## CaMg2Cu2 (C2/m), (001) surface, 10.0 Å film
r2SCAN+D3(BJ) results
electronic DOS in a window of about ±0.2 eV centered on the Fermi energy: 0.426 states/eV per atom

## Cd2ZnSe3 (P3m1), (11-20) surface, 6.3 Å film
r2SCAN+rVV10 results
surface formation energy: 0.5 J/m2

## In7P2Sb5 (P1), neutral In vacancy (site 2 of 7), 28-atom cell, from the pure elements
PBEsol results
ΔE_f: 2.4 eV

## BiIn2Sb3Te9 (Cm)
r2SCAN+D3(BJ)-ATM results
remark: doubtful: the gap is so narrow that the bands may be crossed or inverted
calculated VBM–CBM gap: 0.1 eV